| Compound | Space group | Case | Theory | Remark | Result |
|---|---|---|---|---|---|
| hafnon (HfSiO4) | - | Al substitutional on Si paired with antisite Si on the Hf sublattice, charge 0, spin 1/2, about C1 symmetry, nucleus: Al with 4 O at 1.73 to 1.87 Å, part of the defect, 1.87 Å from the atom with the most spin | PBEsol on HSE06 geometries | a lower, rearranged state exists; the sign means little, as η is near 1 | ²⁷Al CQ 7.33 MHz |
| wurtzite AlN | P63mc, #186 | B substitutional on Al paired with an interstitial H atom, charge 0, spin 1/2, about Cs symmetry, nucleus: Al with 4 N at 1.87 to 1.90 Å, 4.78 Å from the atom with the most spin, mean of 2 alike | r2SCAN on HSE06 geometries | this charge is never the stable one | ²⁷Al CQ 2.08 MHz; integrated spin magnetization in the atom's Voronoi volume 0.004 electrons |
| α-Al2O3 | R-3c, #167 | Hf substitutional on Al paired with a vacancy on the O sublattice, charge 0, spin 1/2, about C1 symmetry, nucleus: Al with 5 O at 1.88 to 2.02 Å, 2.91 Å from the atom with the most spin | PBEsol on HSE06 geometries | - | ²⁷Al CQ -5.75 MHz; integrated spin magnetization in the atom's Voronoi volume 0.105 electrons |
| 4H-SiC | - | Al substitutional on Si paired with an Al substitutional on Si, 4H polytype, charge 0, spin 1, on the quasi-cubic site of Si and the quasi-cubic site of Si, about Cs symmetry, nucleus: Al with 4 C at 1.96 to 2.00 Å, part of the defect, 1.99 Å from the atom with the most spin, mean of 2 alike | r2SCAN on HSE06 geometries | the ground state is unsure; probably depends on the cell's size | ²⁷Al CQ 3.94 MHz; integrated spin magnetization in the atom's Voronoi volume 0.025 electrons |
| monoclinic ZrO2 | P21/c, #14 | Al substitutional on Zr paired with a Cl substitutional on O, charge +1, spin 1/2, on the O site with 3 Zr at a mean 2.09 Å, about C1 symmetry, nucleus: Al with 5 O at 1.81 to 2.04 Å and 1 Cl at 2.31 Å, part of the defect, 3.16 Å from the atom with the most spin | r2SCAN on HSE06 geometries | this charge is never the stable one | ²⁷Al CQ -4.01 MHz; integrated spin magnetization in the atom's Voronoi volume -0.001 electrons |
| wurtzite GaN | P63mc, #186 | Al substitutional on Ga paired with a Mn substitutional on Ga, charge -1, spin 5/2, about C1 symmetry, nucleus: Al with 4 N at 1.85 to 1.91 Å, part of the defect, 3.18 Å from the atom with the most spin | DD-PBE0 on HSE06 geometries | - | ²⁷Al CQ -3.93 MHz; integrated spin magnetization in the atom's Voronoi volume 0.011 electrons |
| B1 MgO | - | Al substitutional on Mg paired with a vacancy on the Mg sublattice, charge 0, spin 1/2, about Cs symmetry, nucleus: Al with 6 O at 1.91 to 2.06 Å, part of the defect, 3.58 Å from the atom with the most spin | DD-PBE0 on HSE06 geometries | HSE06, which gave the structure, may spread the hole too far; its structure isn't quite that of the measured centre | ²⁷Al CQ -2.13 MHz; integrated spin magnetization in the atom's Voronoi volume 0.000 electrons |
| α-quartz SiO2 | - | Al substitutional on Si paired with an interstitial K atom, charge +1, spin 1/2, about C1 symmetry, nucleus: Al with 4 O at 1.68 to 1.79 Å, part of the defect, 1.79 Å from the atom with the most spin | DD-PBE0 on HSE06 geometries | HSE06, which gave the structure, may spread the hole too far | ²⁷Al CQ 14.5 MHz; integrated spin magnetization in the atom's Voronoi volume -0.015 electrons |